Calculated properties

compound; space group; case; method; remark; result
perovskite-type CaHfO3; -; biaxially strained (111) film, ε = -2%, space group P21/c, pseudo-cubic frame with a ≤ b ≤ c; DFT-LDA; the same calculation in PBEsol on the r2SCAN+rVV10 structure missed its lab check; "high-frequency dielectric constant along a 4.41; high-frequency dielectric constant along b 4.52; ε_∞ (E ∥ c) 4.52"
the gas-phase dissociative ionization e⁻ + S(O)H → SH⁺ + O + 2 e⁻; -; -; ωB97M-V//ωB97X-D3(BJ); not checked against measurements; thermochemical threshold E_th(0 K) 14.62 eV
α-calcium fluoride; -; interstitial Li diffusion, path: the lowest for long-range travel, charge +1; r2SCAN meta-GGA; not checked against measurements; "activation barrier for hopping 1.23 eV; migration volume ΔV_m = ∂E_m/∂P 9.8 Å³; strain derivative of the migration barrier for biaxial strain in the (001) plane (tensile positive), minimum over orientations -82 meV/%; dE_m/dε for in-plane biaxial strain, (001) plane (ε > 0 in tension, max. over orientations) -78 meV/%; smallest signed change in migration barrier per unit tensile strain over all orientations, uniaxial stress along [110] -66 meV/%; maximum strain derivative of the migration barrier over orientations, uniaxial stress along [110] (tensile strain positive) 25 meV/%"
reaction between the adsorbates Ti(N(CH3)2)2Cl2 and AlI3 that leaves Ti(N(CH3)2)2Cl and AlClI3 bound to the aluminum-terminated (110) face of Al3Ti; -; -; RPBE//rev-vdW-DF2; "the program warned about an electronic state; only an estimate, as no saddle converged; further bonds break past the saddle"; E_TS − E_IS, with the reactants adsorbed separately as the initial state 1.53 eV
amorphous Al2O3 with 7.2 OH per 100 Å² of surface; -; "Mo(CO)6 adsorbed on a full inhibitor layer of 1,2,4-triazole (bound by triazole + OH* → C2H2N3* + H2O; 2.7 per nm²), less one molecule per cell,, A = 1.11 nm², P = 10 Pa"; transition-state theory on optB88-vdW//r2SCAN+rVV10; "not checked against measurements; one patch of a glass that a learned potential made; the slab has a lower form; with estimated vibrations"; log10 of the equilibrium fractional coverage by the intact molecule at 250 °C, ignoring reactions -6.1
nickel monosilicide (NiSi); Pnma; free-standing 0.43 nm diameter [010] nanowire, modeled as a periodic Ni2Si2 cell of 4 atoms; PBEsol on rescaled r2SCAN geometries; "this method missed its lab check on elements' work functions; counted from a Fermi level inside its gap"; electron work function 4.72 eV
δ′-NbN; P63/mmc; r2SCAN structure; r2SCAN+SOC + Boltzmann transport with a constant mean free path; "the same calculation in r2SCAN missed its lab check; a component's sign depends on the scattering that is assumed"; "weak-field ordinary Hall coefficient at 295 K with the magnetic field along the a axis 5.54 ×10⁻¹⁰ m³/C; 295 K low-field ordinary Hall coefficient (B along c, electrons negative, holes positive) 3.39 ×10⁻¹⁰ m³/C; ordinary R_H at 295 K (low-field limit, directional average, negative if electron-like) 4.82 ×10⁻¹⁰ m³/C"
aqueous [Fe(NH3)6]³⁺ ion; -; oct., spin mult. 2; B3LYP-D4/C-PCM with no outer waters; -; "shortest bond length from Fe to ammonia 2.007 Å; longest bond length from Fe to ammonia 2.013 Å"
interstitially incorporated Na in amorphous Na2Si2O5; -; E_F = E_CBM − E_g/2; DD-PBE0 on r2SCAN geometries; "not checked against measurements; a learned potential made the glass"; thermodynamically stable charge state 1 e
N in place of one Si atom 3.1 Å below the Si-terminated C54-TiSi2(111) surface; -; axes a < b < c, N relaxes off the site; rev-vdW-DF2; "this method missed its lab check on pure metals; the clean surface is partly reconstructed; a host atom moved far off its site; reference state: metastable, as a structure with a displaced host atom lies lower"; segregation energy ΔE_seg referenced to a like site 4.4 Å beneath the surface (negative values favour this site) -0.26 eV
the gas-phase dissociation AlMe2(OtBu) → AlMe2 + OtBu; -; -; r2SCAN-D4//ωB97X-D3(BJ); not checked against measurements; energy required to break the bond at T = 0 K 4.81 eV
magnesia (MgO); Fm-3m; V_O defect, charge 0, atom: O with 6 Mg at 2.10 to 2.11 Å, 3.0 Å from the defect; r2SCAN ΔSCF; such values missed their lab check; "O 1s core-level shift relative to the perfect crystal -0.12 eV; initial-state O 1s binding-energy shift with respect to the pristine crystal 0.02 eV; final-state relaxation contribution to the O 1s BE shift from the perfect-lattice value -0.14 eV"
W_Si defect in the topmost plane of the Si-terminated (011) surface of IrSi; -; indexed with b < a < c; RPBE on rescaled rev-vdW-DF2 geometries; "the same calculation in rev-vdW-DF2 missed its lab check on pure metals; reference state: a whole plane shifted sideways, so it may depend on the slab's size"; segregation energy ΔE_seg referenced to a like site 4.5 Å beneath the surface (negative values favour this site) 0.85 eV
fourth transition state in the aqueous cleavage of the Si-O bond of SiF3-OSi(OH)F2 (a cluster model of SiO2) by F⁻; -; "3 further explicit waters, etchant at 1 mol/L, associative path; at this point: Si-O breaks"; B3LYP-D4/C-PCM; the vibrations don't confirm a saddle; "r(Si–O_leaving) 2.434 Å; magnitude of the imaginary vibrational frequency 15 cm-1"
low-density non-crystalline InGaZnO4 (mass density 5.53 g/cm³); -; "In atom (bonded to 6 O; 3.84 Å from the defect) at an O vacancy (charge 0; the missing O was bonded to 2 Ga and 3 Zn; nearest metals Zn at 1.7 Å, Ga at 1.7 Å, Ga at 2.3 Å, Zn at 2.4 Å and Zn at 2.5 Å)"; HSE06 on r2SCAN geometries; "such values missed their lab check, which had only other elements; a learned potential made the glass"; ¹¹⁵In NMR quadrupolar coupling parameter C_Q -139 MHz
loss of F⁻ from NbF3 on gas-phase electron attachment to leave neutral NbF2; -; -; CCSD(T)//ωB97X-D3(BJ); "not checked against measurements; a ground state's spin is unsure"; thermochemical threshold E_th(0 K) 2.32 eV
amorphous sp² network of BN; -; one He atom, bottleneck in one glass cell, ring composition 8 B + 8 N, center-to-nearest-atom distance 2.03 Å in the unperturbed host, shortest contact r(He···B) = 2.17 Å; PBE0-D3(BJ) on r2SCAN+rVV10 geometries; "not checked against measurements; the glass is a bond-switching model"; "bottleneck energy of the easiest permeation path through the glass, relative to the permeant in vacuum 0.37 eV; activation energy for diffusion, from the most stable site to the top of the easiest path through the glass 0.38 eV"
amorphous Si3N4 film surface (4.3 NH2/nm² and 4.3 NH/nm²) against amorphous SiO2 film surface (4.1 OH/nm²); -; "initial uptake of HfCl4 after the inhibitor butanal (100 Pa; a full layer wherever it stays), precursor pressure of 10 Pa"; transition-state theory on HSE06-D3(BJ)//r2SCAN+rVV10 (no better than guessing on published processes); "r2SCAN+rVV10 missed its lab check on sticking probabilities; first steps on ideal surfaces, not a film's selectivity; one patch of a glass that a learned potential made; the slab has a lower form; this approach missed its lab check on selectivity"; "log10[uptake rate on Si3N4 / uptake rate on SiO2] at 150 °C 0.0; log10[uptake rate on Si3N4 / uptake rate on SiO2] at 250 °C 0.0; log10[uptake rate on Si3N4 / uptake rate on SiO2] at 350 °C 0.0"
the gas-phase dissociative electron attachment e⁻ + HBr → Br⁻ + H; -; -; r2SCAN-D4//ωB97X-D3(BJ); not checked against measurements; thermochemical threshold E_th(0 K) 0.36 eV
otherwise H-covered Si(001)-(2×1) with SB steps (nonrebonded); -; "reaction SiH2(g) → SiH2* (addition to dangling bonds; the Si atom bridges the two sites) at two neighbouring atoms of a step's edge (bare Si and bare Si), surface cell area 4.73 nm²"; r2SCAN+rVV10; "a structure isn't fully relaxed; its electronic state is in doubt; one of the step's bonds has already formed"; zero-point vibrational energy (ZPVE) correction to the adsorption energy of the reactant before it reacts 0.14 eV
gas-phase dissociative ionization e⁻ + GeH3(iPr) → GeH3 + iPr⁺ + 2 e⁻; -; -; ωB97M-V//ωB97X-D3(BJ); not checked against measurements; thermochemical threshold E_th(0 K) 10.24 eV
gaseous NiH(acac); -; name: (acetylacetonato)hydridonickel; ωB97X-D3(BJ); -; E_ZPE 3.254 eV
amorphous SiO2 with 4.1 OH per 100 Å² of surface; -; "reaction nPrCOOH → C4H7O2* + H* (by O-H scission, opening one of the surface's Si-O bonds; nPrCOOH = butanoic acid), A = 1.45 nm², P = 10 Pa"; transition-state theory on ωB97M-V//r2SCAN+rVV10; "r2SCAN+rVV10 missed its lab check on sticking probabilities; one patch of a glass that a learned potential made; the product can fall back, so it assumes a further step that takes 1 s; the slab has a lower form; with estimated vibrations"; "common logarithm of the net per-site reaction rate in s⁻¹ at 150 °C, competition from other reactions ignored -4.7; common logarithm of the net per-site reaction rate in s⁻¹ at 250 °C, competition from other reactions ignored -6.3; common logarithm of the net per-site reaction rate in s⁻¹ at 350 °C, competition from other reactions ignored -7.7; common logarithm of the net per-site reaction rate in s⁻¹ at 450 °C, competition from other reactions ignored -8.7"
wurtzite aluminum nitride; -; Si_N defect, M_tot = 1 μ_B at q = 0, M_tot = 0 μ_B at q = -1; HISS; such values missed their lab check; "vertical photoluminescence energy for electron capture at charge 0 2.45 eV; E_opt (vertical), electron photoionization to the conduction band from charge -1 3.94 eV; vertical PL energy, valence band hole captured by the defect at q = -1 2.68 eV; vertical excitation energy from the VBM to the defect level, initial charge state 0 4.17 eV"